Simulation summary

Formula & Space group & Case & Theory & Remark & Electron effective mass m* [mₑ] & experimental value \\
\hline
AlBPSb & P3m1 & - & PBEsol & - & 0.27 & - \\
Ga$_4$As$_3$P & P-43m & - & LDA & - & 0.05 & GaP0.25As0.75 (alloy, F-43m): electron mass 0.15 m_e (5.7e+18 carriers per cm³, 300 K, n-type, reflectivity and Faraday rotation) \\
NaNGeO & R3m & - & vdW-DF2 & - & 0.32 & - \\
CsNa$_3$I$_4$ & Pm-3m & - & LDA & - & 0.29 & - \\
ScInN$_2$ & R-3m & - & PW91 & - & 0.72 & - \\
cubic boron arsenide & F-43m & - & GFN1-xTB (tight binding) & - & 0.35 & - \\
potassium tetrabromopalladate(II) (K$_2$PdBr$_4$) & P4/mmm & under uniaxial strain of +1% in the [001] direction & LDA & - & 0.63 & - \\
BaAlGeH & P3m1 & +2% biaxial strain in the (0001) plane, other dimensions held & PBEsol & - & 0.24 & - \\
3C-SiC & F-43m & +1.6% uniaxial strain along [110] & PBEsol & doubtful: differences from other cells or methods may come from unequal k-meshes, smearings or other settings & 0.29 & unstrained SiC (3C, F-43m): electron mass 0.32 m_e (conductivity) \\
B1 sodium bromide & - & - & PBEsol+D3 & - & 0.30 & - \\
zincblende cadmium telluride & - & ε$_{biax}$ = +2.4% in the (001) plane & PBEsol & - & 0.05 & unstrained CdTe (F-43m): electron mass 0.096 m_e (298 K, density-of-states) \\
Li4I3Br & Pm-3m & - & LDA & - & 0.32 & - \\